Computed values

r²SCAN predicts that CuInZrS3 [P21/m] has an elastic constant (C46) of 7.0 GPa.
r²SCAN+rVV10 gives Cs3Ag3As2 [R-3m] a mean Bader charge (Cs) of 0.72 e, a mean Bader charge (Ag) of -0.13 e and a mean Bader charge (As) of -0.89 e.
r²SCAN gives InTi4Se8 [F-43m] a nearest neighbours (Ti–Se) of 2.51 Å and a nearest neighbours (In–Se) of 2.57 Å.
r²SCAN gives La3YNi8 [R3m] a bulk modulus of 114 GPa.
HSE06 gives Hf3CSe3 [P21/m] a computed band gap with spin-orbit coupling of 0.00 eV.
GW (G0W0 from r²SCAN) gives TiSn2O6 [P4_2/mnm] a computed least direct gap of 3.94 eV, a quasiparticle weight at valence top of 0.75, a quasiparticle weight at conduction bottom of 0.75, a computed band gap with spin-orbit coupling of 3.94 eV and a computed least direct gap with spin-orbit coupling of 3.94 eV.
r²SCAN predicts that Y6Zn2Ga [Immm] has a magnetic moment of 0.00 μB per atom.
r²SCAN gives Y3SnN [Pm-3m] a wavelength (dip in reflectance) of 550 nm and a reflectance (dip in reflectance) of 24 %.
r²SCAN+rVV10 predicts that In6SnTe10 [C2] has an electron density of states mass of 1.3 m_e, an effective density of conduction states at 300 K of 3.6e+19 per cm³, a distance to the next conduction band of 0.12 eV, a hole mass of 1.3 m_e, a hole density of states mass of 1.6 m_e and an effective density of valence states at 300 K of 5.3e+19 per cm³.
r²SCAN+rVV10 predicts that NaZn(OH)3·3H2O [P-1] has an electron mass (at 5° from a) of 0.46 m_e, an electron mass (at 9° from the normal to the ac plane) of 0.55 m_e and an electron mass (at 11° from c) of 0.56 m_e.
r²SCAN predicts that SrCaAgGe [F-43m] has a volume of 26.3 Å³ per atom.
r²SCAN+rVV10 predicts that chalcopyrite cadmium tin arsenide has an interband ε2 (0.5 eV) of 2.5, an interband ε2 (0.75 eV) of 2.6, an interband ε2 (1 eV) of 3.0, an interband ε2 (1.25 eV) of 3.7, an interband ε2 (1.5 eV) of 5.3 and an interband ε2 (2 eV) of 14.
r²SCAN shifted to the HSE06 gap + SOC gives Ba2LaPaAs4 [P2/m] a refractive index at long wavelengths of 3.54, an electronic permittivity of 12.5, a refractive index at 589 nm of 3.28, a birefringence at long wavelengths of 0.223, a birefringence at 589 nm of 0.133 and an onset of direct absorption at 1 per μm of 0.74 eV.
r²SCAN+U gives Sr2CoReO6 [R-3] a wavelength (dip in reflectance) of 500 nm and a reflectance (dip in reflectance) of 14 %.
r²SCAN gives NbMo2 [Fmmm] a computed band gap of 0.00 eV.
r²SCAN+rVV10 gives Cu2HgSnTe2S2 [Fmm2] a field gradient Vzz (Te) of -37.7 ×10²¹ V/m², a field gradient's asymmetry (Te) of 0.97, a field gradient Vzz (S) of 9.33 ×10²¹ V/m², a field gradient's asymmetry (S) of 0.06, a quadrupole coupling size (S) of 15.7 MHz and a highest NQR line (S) of 7.83 MHz.